Calculated properties

Y2SeSTe (Imm2, no. 44) by DFT (LDA) -> ΔE_mix vs. Immm Y2Se2Te and Immm Y2S2Te 11.03 meV per atom, arithmetic mean of the Voigt and Reuss shear moduli 25.34 GPa, E_Hill 64.70 GPa, isotropic Poisson ratio (VRH) 0.277, polycrystalline longitudinal sound velocity 4.138 km s⁻¹, transverse elastic wave velocity in the polycrystal 2.299 km s⁻¹